DFT results

We ran DFT (LDA) on Y–Si co-doped polar o-phase ZrO<sub>2</sub> (Pca2_1) with Y on 12.5% and Si on 6.25% of cation sites, compensated by vacancies on 3.12% of O sites (cell and ions relaxed to zero stress, single Zr<sub>26</sub>Y<sub>4</sub>Si<sub>2</sub>O<sub>62</sub> SQS cell, single-domain state, 1 along the long axis, 3 along P measured from the fluorite phase) (remark: not checked against measurements; the polar phase is strongly distorted) and found that its stiffness tensor element c<sub>11</sub> is 314 GPa, its stiffness tensor element c<sub>22</sub> is 372 GPa, its stiffness tensor element c<sub>33</sub> is 354 GPa, its stiffness tensor element c<sub>23</sub> is 126 GPa, its stiffness tensor element c<sub>13</sub> is 112 GPa and its stiffness tensor element c<sub>12</sub> is 131 GPa. When polar orthorhombic (Pca21) HfO<sub>2</sub> with Mg on 3.12% of the cation sites and Ta on 6.25% of the cation sites (cell and ions relaxed to zero stress, single Hf<sub>29</sub>Ta<sub>2</sub>MgO<sub>64</sub> SQS cell, single-domain state, 1 along the long axis, 3 along P measured from the fluorite phase) is calculated with DFT (r2SCAN) (remark: not checked against measurements), the stiffness tensor element c<sub>11</sub> is 369 GPa, the stiffness tensor element c<sub>22</sub> is 409 GPa, the stiffness tensor element c<sub>33</sub> is 403 GPa, the stiffness tensor element c<sub>23</sub> is 129 GPa, the stiffness tensor element c<sub>13</sub> is 102 GPa and the stiffness tensor element c<sub>12</sub> is 139 GPa. We ran DFT (LDA) on polar orthorhombic (Pca21) ZrO<sub>2</sub> with Ga on 3.12% of the cation sites and V on 3.12% of the cation sites (cell and ions relaxed to zero stress, single Zr<sub>30</sub>GaVO<sub>64</sub> SQS cell, single-domain state, 1 along the long axis, 3 along P measured from the fluorite phase) (remark: not checked against measurements) and found that its stiffness tensor element c<sub>11</sub> is 350 GPa, its stiffness tensor element c<sub>22</sub> is 375 GPa, its stiffness tensor element c<sub>33</sub> is 371 GPa, its stiffness tensor element c<sub>23</sub> is 128 GPa, its stiffness tensor element c<sub>13</sub> is 115 GPa and its stiffness tensor element c<sub>12</sub> is 140 GPa. We ran hybrid DFT (HSE06) on polar orthorhombic (Pca21) ZrO2 with Ho on 6.25% of the cation sites and compensating vacancies on 1.56% of the O sites (stress-free, one quasi-random Zr30Ho2O63 cell, single domain, axis 1 the long one and 3 along the polarization as counted from fluorite) (remark: not checked against measurements) and found that its stiffness tensor element c<sub>11</sub> is 334 GPa, its stiffness tensor element c<sub>22</sub> is 387 GPa, its stiffness tensor element c<sub>33</sub> is 386 GPa, its stiffness tensor element c<sub>23</sub> is 128 GPa, its stiffness tensor element c<sub>13</sub> is 101 GPa and its stiffness tensor element c<sub>12</sub> is 132 GPa. When polar orthorhombic (Pca21) HfO2 with Ba on 6.25% of the cation sites and W on 6.25% of the cation sites (stress-free, one quasi-random Hf28Ba2W2O64 cell, single domain, axis 1 the long one and 3 along the polarization as counted from fluorite) is calculated with DFT (r2SCAN) (remark: not checked against measurements), the stiffness tensor element c<sub>11</sub> is 211 GPa, the stiffness tensor element c<sub>22</sub> is 318 GPa, the stiffness tensor element c<sub>33</sub> is 339 GPa, the stiffness tensor element c<sub>23</sub> is 111 GPa, the stiffness tensor element c<sub>13</sub> is 62 GPa and the stiffness tensor element c<sub>12</sub> is 77 GPa. We ran DFT (r2SCAN) on Cd-substituted wurtzite ZnO (25% cation-site substitution) ((0001)-oriented film at -3% biaxial strain, single Zn<sub>36</sub>Cd<sub>12</sub>O<sub>48</sub> special quasirandom structure, monodomain) (remark: not checked against measurements) and found that its stiffness tensor element c<sub>11</sub> is 185 GPa, its stiffness tensor element c<sub>12</sub> is 126 GPa, its stiffness tensor element c<sub>13</sub> is 120 GPa, its stiffness tensor element c<sub>33</sub> is 243 GPa and its stiffness tensor element c<sub>44</sub> is 25 GPa. We ran DFT (PBEsol) on Fe-substituted wurtzite AlN (8.33% cation-site substitution) (cell and ions relaxed to zero stress, one Al<sub>44</sub>Fe<sub>4</sub>N<sub>48</sub> SQS cell, single ferroelectric domain) (remark: not checked against measurements; the gap is narrow, which makes responses unsure) and found that its stiffness tensor element c<sub>11</sub> is 362 GPa, its stiffness tensor element c<sub>12</sub> is 137 GPa, its stiffness tensor element c<sub>13</sub> is 113 GPa, its stiffness tensor element c<sub>33</sub> is 341 GPa and its stiffness tensor element c<sub>44</sub> is 104 GPa. When Pca2₁ ZrO<sub>2</sub> with 12.5% Ho on cation sites, compensated by vacancies on 3.12% of O sites (cell and ions relaxed to zero stress, single Zr<sub>28</sub>Ho<sub>4</sub>O<sub>62</sub> SQS cell, single-domain state, 1 along the long axis, 3 along P measured from the fluorite phase) is calculated with DFT (PBEsol) (remark: not checked against measurements; a more distorted form of the stress-free polar phase is lower), the stiffness tensor element c<sub>11</sub> is 331 GPa, the stiffness tensor element c<sub>22</sub> is 350 GPa, the stiffness tensor element c<sub>33</sub> is 361 GPa, the stiffness tensor element c<sub>23</sub> is 130 GPa, the stiffness tensor element c<sub>13</sub> is 118 GPa and the stiffness tensor element c<sub>12</sub> is 141 GPa. When polar orthorhombic (Pca21) HfO2 with Ce on 12.5% of the cation sites ((001) film at -2% biaxial strain, one quasi-random Hf28Ce4O64 cell, single domain, axis 1 the long one and 3 along the polarization as counted from fluorite) is calculated with DFT (r2SCAN) (remark: not checked against measurements), the stiffness tensor element c<sub>11</sub> is 427 GPa, the stiffness tensor element c<sub>22</sub> is 409 GPa, the stiffness tensor element c<sub>33</sub> is 428 GPa, the stiffness tensor element c<sub>23</sub> is 158 GPa, the stiffness tensor element c<sub>13</sub> is 144 GPa and the stiffness tensor element c<sub>12</sub> is 189 GPa. We ran DFT (PBEsol) on polar orthorhombic (Pca21) ZrO<sub>2</sub> with Ge on 3.12% of the cation sites and Ce on 3.12% of the cation sites (cell and ions relaxed to zero stress, single Zr<sub>30</sub>GeCeO<sub>64</sub> SQS cell, single-domain state, 1 along the long axis, 3 along P measured from the fluorite phase) (remark: not checked against measurements) and found that its stiffness tensor element c<sub>11</sub> is 334 GPa, its stiffness tensor element c<sub>22</sub> is 366 GPa, its stiffness tensor element c<sub>33</sub> is 362 GPa, its stiffness tensor element c<sub>23</sub> is 127 GPa, its stiffness tensor element c<sub>13</sub> is 108 GPa and its stiffness tensor element c<sub>12</sub> is 134 GPa. We ran DFT (r2SCAN) on polar orthorhombic (Pca21) HfO<sub>2</sub> with Y on 6.25% of the cation sites and P on 6.25% of the cation sites (cell and ions relaxed to zero stress, single Hf<sub>28</sub>Y<sub>2</sub>P<sub>2</sub>O<sub>64</sub> SQS cell, single-domain state, 1 along the long axis, 3 along P measured from the fluorite phase) (remark: not checked against measurements) and found that its stiffness tensor element c<sub>11</sub> is 274 GPa, its stiffness tensor element c<sub>22</sub> is 333 GPa, its stiffness tensor element c<sub>33</sub> is 344 GPa, its stiffness tensor element c<sub>23</sub> is 119 GPa, its stiffness tensor element c<sub>13</sub> is 97 GPa and its stiffness tensor element c<sub>12</sub> is 115 GPa. We ran DFT (PBEsol) on the polar orthorhombic Pca21 phase of Hf<sub>0.5</sub>Zr<sub>0.5</sub>O<sub>2</sub> with selenium on 6.25% of the anion sites (cell and ions relaxed to zero stress, single Hf<sub>16</sub>Zr<sub>16</sub>O<sub>60</sub>Se<sub>4</sub> SQS cell, single-domain state, 1 along the long axis, 3 along P measured from the fluorite phase) (remark: not checked against measurements) and found that its stiffness tensor element c<sub>11</sub> is 311 GPa, its stiffness tensor element c<sub>22</sub> is 287 GPa, its stiffness tensor element c<sub>33</sub> is 301 GPa, its stiffness tensor element c<sub>23</sub> is 128 GPa, its stiffness tensor element c<sub>13</sub> is 107 GPa and its stiffness tensor element c<sub>12</sub> is 162 GPa.